DFT results

DFT (r2SCAN) gives orthorhombic La3Pd4Ga4 in Immm a formation energy per atom of -0.87 eV atom⁻¹.
DFT (PBEsol) gives PbGaF5 in C2/c (remark: doubtful) a hole effective mass (harmonic mean over directions) of 2.062 mₑ.